Simulation summary

According to rVV10, Sc4Se3SCl4 in #42 (biaxial ε_∥ = +1%, (001) plane) has a lowest optical phonon frequency at Γ (imaginary shown as negative) of 79.38 cm⁻¹.
At the rVV10 level, In2Ca2S5 in #164 shows a lowest optical phonon frequency at Γ (imaginary shown as negative) of 29.92 cm⁻¹.
According to HSE06+D3, ScSeF in C2/m (+2.25% biaxial strain in the (001) plane) has a lowest optical phonon frequency at Γ (imaginary shown as negative) of 85.76 cm⁻¹.
At the HSE level, ZrCu2Hg in Fm-3m shows a lowest optical phonon frequency at Γ (imaginary shown as negative) of 125.5 cm⁻¹.